Crystal & Space group & System & Method & Result \\
\hline
WMnFeB$_{2}$ & Cmmm & - & r2SCAN & net magnetic moment 0.00 μB/atom \\
NiAs-type MnSb & - & double counting: fixed, kelvin: 600 & PBEsol+DMFT at 600 K with a fixed double counting, paramagnetic & paramagnet's gap by DMFT 0.0 eV; paramagnet's largest lasting local moment along one axis by DMFT 3.4 μB; largest instantaneous local moment along one axis by DMFT 3.57 μB \\